Computed values

* rhombohedral ZnN2O6 in R-3: r²SCAN electrons per atom (filled shells, Zn 3d) 10, band centre from the valence band top (filled shells, Zn 3d) -4.40 eV, electrons per atom (filled shells, N 2p) 1.8, band centre from the valence band top (filled shells, N 2p) -7.95 eV, electrons per atom (filled shells, O 2p) 4.5, band centre from the valence band top (filled shells, O 2p) -3.44 eV
* triclinic Al2FeSe3S in P1: r²SCAN mean electron mass 6.10 m_e
* Na2FeGeF6 in P1: HSE calculated band gap 3.88 eV
* monoclinic OsLiO4 in P2/c: r²SCAN absorption of a small sphere in water (400 to 700 nm) 3.9 μm²/μm³, absorption of a small sphere in water (700 to 1350 nm) 16 μm²/μm³
* orthorhombic SnGa3Ca4 in Pmm2: r²SCAN mean Bader basin volume (Ca) 16.3 Å³, mean Bader basin volume (Ga) 36.9 Å³, mean Bader basin volume (Sn) 43.5 Å³
* orthorhombic AlZn6Ag5 in Immm: r²SCAN energy of formation -0.01 eV/atom
* Y2RuPdGa4 in Amm2: r²SCAN electrons per atom (filled shells, Y 4d) 2.0, band centre from the Fermi level (filled shells, Y 4d) -2.50 eV, electrons per atom (filled shells, Ru 4d) 7.5, band centre from the Fermi level (filled shells, Ru 4d) -1.87 eV, electrons per atom (filled shells, Pd 4d) 9.2, band centre from the Fermi level (filled shells, Pd 4d) -3.64 eV
* SrCoAgP in P4/nmm: r²SCAN mean Bader basin volume (Sr) 19.7 Å³, mean Bader basin volume (Co) 11.8 Å³, mean Bader basin volume (Ag) 26.6 Å³, mean Bader basin volume (P) 22.4 Å³
* orthorhombic Zn2AgMg in Pmmn: r²SCAN elastic constant (C11) 153 GPa, elastic constant (C12) 52.4 GPa, elastic constant (C13) 61.4 GPa, elastic constant (C22) 132 GPa, elastic constant (C23) 54.8 GPa, elastic constant (C33) 94.7 GPa
* tetragonal Bi2Ga2In in P4/mbm: r2SCAN+rVV10 colour CIELAB (L*) 93, colour CIELAB (a*) 0.00, colour CIELAB (b*) -1, colour CIELAB (C*) 1
* monoclinic Pd4Rh2W in C2/m: r²SCAN colour CIELAB (L*) 86, colour CIELAB (a*) -1, colour CIELAB (b*) -1, colour CIELAB (C*) 2
* monoclinic CoO2F2 in P2/c: r2SCAN+U+rVV10 hole mass (along c) 14 m_e